| Compound | Space group | Case | Functional | Remark | Cell volume per atom [Å^3/atom] |
|---|---|---|---|---|---|
| Al7SrCaGe | P4mm | - | PET-OMat-S (machine-learned potential) | - | 21.6 |
| ordered Mg0.25Cd0.75S | Amm2 | -1.5% [001] uniaxial strain | DFT-LDA | - | 23.3 |
| ordered PbS0.25Se0.5Te0.25 | Pmm2 | ε_biax = -3% in the (001) plane | GFN1-xTB (tight binding) | doubtful: it relaxed to a cell whose proportions differ from the given one's by over 8% | 27.9 |
| BiNaS2 | Cmmm | - | PET-OMAD-S (machine-learned potential) | - | 23.4 |